Ba4Zn3CdSn4 (Imm2) by hybrid DFT (HSE06) (remark: doubtful: the cell and its end members may not have kept one structure) => energy of mixing from BaZnSn and BaCdSn in the P63/mmc structure 4.878 meV/atom